First-principles data

RPBE run on Bi₄SrBaO₁₂ [P2/m, no. 10] finished: theoretical bandgap energy = 1.52 eV